First-principles data

MoO6Sr2Ti (I4/m, #87), +2% biaxial strain in (110), no Poisson relaxation | MACE-MPA-0 (machine-learned potential) | E(ε) − E(0): 11.78 meV per atom | mean biaxial stress (tension positive): 7.054 GPa
zinc-blende CdSe (F-43m), +1% uniaxial strain along [110], other dimensions held | rVV10 | E(ε) − E(0): 0.425 meV per atom | uniaxial normal stress (compression negative): 0.672 GPa
brookite (O2Ti), -4.5% biaxial strain in (001), no Poisson relaxation | PBE | E(ε) − E(0): 67.58 meV per atom | mean biaxial stress (tension positive): -22.95 GPa
AgAl2Cu (P2/m, #10), (001) biaxial strain, ε = -1.2% | PET-OMAD-S (machine-learned potential) | E(ε) − E(0): 2.303 meV per atom | mean biaxial stress (tension positive): -2.252 GPa
In2N5Sc2Y (R3m, #160), +2.4% biaxial strain in (0001), no Poisson relaxation | LDA (remark: doubtful) | E(ε) − E(0): 20.05 meV per atom
Ge4SeSnTe4 (R3m, #160), ε_[0001] = +1.5%, uniaxial | PBEsol | E(ε) − E(0): 0.750 meV per atom | uniaxial normal stress (compression negative): 0.644 GPa
Br3Cl3Cs2Sn2 (Pmm2, #25), +2.4% biaxial strain in (001), no Poisson relaxation | PET-OMAD-S (machine-learned potential) | E(ε) − E(0): 5.929 meV per atom | mean biaxial stress (tension positive): 0.970 GPa
Ag2GaInTe4 (Ama2, #40), (001) biaxial strain, ε = -2% | PET-OMAD-S (machine-learned potential) | E(ε) − E(0): 3.104 meV per atom | mean biaxial stress (tension positive): -0.774 GPa